Q: What does r2SCAN give for an O atom (neighbours Ga at 1.83 Å (which has 4 O), Ga at 1.89 Å (4 O), In at 2.20 Å (6 O)) in a-InGaZnO4 at a low density of 5.53 g/cm³ (defect-free, quenched sample 5) (remark: not checked against measurements; a learned potential made the glass)?
A: The initial-state O 1s binding energy relative to the average for oxygen in the defect-free film is 0.02 eV.